## ordered MoTe1.5Se0.5, atomically thin sheet
revPBE results
remark: doubtful: it includes the strain energy of another functional's geometry
ΔE_mix vs. isostructural 2D MoTe2 and 2D MoSe2: -21.37 meV/atom

## ordered MoTe0.5Se1.5, atomically thin sheet
rSCAN results
remark: doubtful: it includes the strain energy of another functional's geometry
ΔE_mix vs. isostructural 2D MoTe2 and 2D MoSe2: -19.51 meV/atom

## Mo3Se4Te2, atomically thin sheet
Stillinger-Weber (force field) results
remark: doubtful: the cell and its end members may not have kept one structure
ΔE_mix vs. isostructural 2D MoTe2 and 2D MoSe2: 15.97 meV/atom